Task: estimate the r²SCAN+rVV10 result for monoclinic sodium magnesium tin telluride (Na2MgSnTe4) (No. 5).
Answer: density 4.44 g/cm³, energy above competing phases 24 meV/atom and cohesive energy 2.95 eV/atom

Task: estimate the r2SCAN result for TaPt2 (Cmcm).
Answer: density 19.62 g/cm³, energy above competing phases -64 meV/atom, cohesive energy 7.26 eV/atom and states at Fermi level 0.35 per eV per atom

Task: estimate the r2SCAN result for hexagonal tin tantalum sulfide (SnTaS2) (No. 194).
Answer: density 7.19 g/cm³, energy above competing phases 2 meV/atom, cohesive energy 5.23 eV/atom and states at Fermi level 0.25 per eV per atom
Measurements on SnTaS2 (P63/mmc) find a density of 7.31 g/cm³ (density from cell, neutron powder diffraction).

Q: What does r²SCAN+rVV10 give for rhombohedral bismuth tin selenide (Bi2SnSe4) (No. 160)?
A: The density is 7.03 g/cm³, the energy above competing phases is 29 meV/atom, the cohesive energy is 3.19 eV/atom and the states at Fermi level is 0.01 per eV per atom.

Task: estimate the r2SCAN result for cristobalite-type BAsO4 (I-4).
Answer: density 3.63 g/cm³, energy above competing phases -60 meV/atom and cohesive energy 5.23 eV/atom
In the lab, it shows a density of 3.64 g/cm³ (tetragonal, 298 K).

Task: estimate the r2SCAN result for cubic neodymium bismuth oxide (Nd3BiO6) (No. 206).
Answer: density 7.11 g/cm³ and energy above competing phases 42 meV/atom

Q: What does r²SCAN+rVV10 give for triclinic KCdGeAs2 (No. 2)?
A: The density is 4.79 g/cm³, the energy above competing phases is -23 meV/atom and the cohesive energy is 2.88 eV/atom.

Task: estimate the PBEsol result for tetragonal strontium copper arsenide (SrCu2As2) (No. 139).
Answer: density 6.58 g/cm³, energy above competing phases 24 meV/atom and states at Fermi level 0.40 per eV per atom

Task: estimate the r²SCAN+U result for monoclinic chromium(III) vanadate (No. 12).
Answer: density 4.08 g/cm³ and energy above competing phases 31 meV/atom

Q: What does r²SCAN+rVV10 give for Sn3Se3S (P21/m)?
A: The density is 5.66 g/cm³, the energy above competing phases is 34 meV/atom, the cohesive energy is 3.53 eV/atom and the states at Fermi level is 0.02 per eV per atom.

Task: estimate the r2SCAN result for Sc6OsO12 (R-3).
Answer: density 5.04 g/cm³, energy above competing phases -3 meV/atom and cohesive energy 6.75 eV/atom

Q: What does r²SCAN+U give for monoclinic magnesium ruthenium oxide (Mg2Ru3O8) (No. 12)?
A: The density is 5.35 g/cm³ and the energy above competing phases is 97 meV/atom.